DFT results

When CuAgIn$_{2}$Te$_{4}$ [No. 6] is calculated with SevenNet-0 (machine-learned potential), the energy of mixing from AgInTe2 and CuInTe2 in the Pmn21 structure is -2.078 meV/atom.